Computed values

Crystal	Symmetry	System	Method	Remark	Substitution energy E$_{sub}$ [eV]
C15 ZrNi$_2$	-	Y$_\text{Zr}$, site fraction 1/8	DFT-PBE	-	0.13
HfSn3S8	Cm	Sb substituting for Sn (site 3 of 3), 1 in 6	PBE+D3(BJ)	doubtful: it relaxed to a cell whose proportions differ from the given one's by over 8%	0.93
α-AuSe	C2/m	S substituting for Se (site 1 of 2), 1 in 12	rVV10	-	-0.15
tetragonal ordered AlSb$_{0.5}$As$_{0.5}$	P$\bar{4}$m2, tetragonal	Te$_\text{As}$, site fraction 1/8	MS2	doubtful: it includes the strain energy of another functional's geometry	1.19
4H-silicon carbide	-	Sb$_\text{Si}$ (site 1 of 2), site fraction 1/16	revPBE+D3(BJ)	doubtful: it includes the strain energy of another functional's geometry	4.85
tetragonal K$_2$NiF$_4$ (potassium tetrafluoronickelate(II))	I4/mmm, tetragonal	Mg$_\text{Ni}$, site fraction 1/4	AM05	doubtful: it includes the strain energy of another functional's geometry	-5.53
HfZrN2	Pmma	C substituting for N (next to 4 Hf and 2 Zr), 1 in 16	DFT-PBEsol	-	2.11
rock-salt HfN	Fm-3m	Se substituting for N, 1 in 16	DFT-PBEsol	-	5.21
rhombohedral ordered AlP$_{0.8}$As$_{0.2}$	R3m, rhombohedral	Se$_\text{As}$, site fraction 1/4	PET-OMAD-S (machine-learned potential)	-	-0.71
orthorhombic ZrTiPt$_2$Si$_2$	Pmn2$_1$, orthorhombic	Ga$_\text{Si}$ (next to 4 Pt, 3 Ti and 2 Zr), site fraction 1/8	PET-OMat-S (machine-learned potential)	-	0.73
orthorhombic BaSrTi$_2$O$_6$ (BST50)	Amm2, orthorhombic	F$_\text{O}$ (site 1 of 4), site fraction 1/18	DFT-PBEsol	-	-0.62
D03 Mn$_3$Ga	-	Fe$_\text{Mn}$ (next to 8 Mn), site fraction 1/24	DFT-PBE	not the ground state	0.04
rhombohedral ordered In$_{0.5}$Al$_{0.5}$Sb	R3m, rhombohedral	Ge$_\text{Al}$, site fraction 1/7	SevenNet-0+D3(BJ) (machine-learned potential)	-	0.57
trigonal Cd$_2$HgF$_6$	P$\bar{3}$m1, trigonal	Cu$_\text{Cd}$, site fraction 1/8	PET-OMat-S (machine-learned potential)	-	2.66
InAs (indium arsenide)	-	N$_\text{As}$, site fraction 1/16	PET-OMat-S+D3(BJ) (machine-learned potential)	-	1.00
tetragonal YGe$_2$NbO$_8$	I$\bar{4}$, tetragonal	In$_\text{Ge}$ (site 1 of 2), site fraction 1/4	DFT-PBEsol	-	1.88